DFT results

## NaReSiO$_{6}$ in C2/c
r2SCAN results
mass per unit volume: 4.19 g/cc
E$_{hull}$ (compound itself excluded from the hull): 40 meV atom⁻¹
atomisation energy per atom: 5.66 eV atom⁻¹

## Mg$_{4}$NiMn$_{3}$O$_{8}$ in C2/m
r2SCAN+U results
E(lowest collinear) − E(spin spiral): 0.0 meV per magnetic atom
deviation from collinearity of the nearest mutually rotated spins in the spin spiral: 0.00 deg
turn angle per unit length of the magnetic spiral: 0 ° per nm

## CoPd$_{7}$S$_{2}$ in P1
r2SCAN results
net spin moment: 0.00 μB per atom

## Cu$_{4}$GeO$_{4}$ in Pcca
r2SCAN results
atomic volume: 11.1 Å^3/atom

## LaNbS$_{4}$ in Pc
r2SCAN+rVV10 results
net spin moment: 0.00 μB per atom

## Mo$_{7}$S$_{8}$ in P$\bar{1}$
r2SCAN results
bulk modulus: 78 GPa

## Y$_{6}$O$_{8}$(O$_{2}$) in C2/m
r2SCAN results
mass per unit volume: 5.33 g/cc
E$_{hull}$ (compound itself excluded from the hull): 64 meV atom⁻¹
atomisation energy per atom: 6.89 eV atom⁻¹

## CaGe2 in P-3m1
r2SCAN results
calculated electronic band gap: 0.00 eV

## CuBeO$_{2}$ in P4$_{2}$/mmc, (100) surface
r2SCAN results
surface energy: 1.28 J m-2

## HgGaTeI$_{3}$ in P1
r2SCAN+rVV10 results
bulk modulus: 11 GPa

## Ba$_{4}$CuN$_{3}$ in P2/m
r2SCAN results
formation enthalpy: -0.52 eV atom⁻¹

## MgNi2Pd9Te2 in P4/mmm
r2SCAN results
remark: the magnetic order is undecided
net spin moment: 0.16 μB per atom

## Fe8Ge in R-3
r2SCAN+rVV10 results
mass per unit volume: 8.16 g/cc
E$_{hull}$ (compound itself excluded from the hull): -3 meV atom⁻¹
atomisation energy per atom: 4.89 eV atom⁻¹
DOS at E$_{F}$: 0.43 per eV per atom

## YCo$_{2}$GaO$_{5}$ in P6$_{3}$/mmc
r2SCAN results
formation enthalpy: -2.13 eV atom⁻¹

## Zn3ZrO5 in Pc, no spin
r2SCAN results
formation enthalpy: -2.29 eV atom⁻¹

## Au$_{2}$VSb in P$\bar{1}$
r2SCAN+rVV10 results
net spin moment: 0.00 μB per atom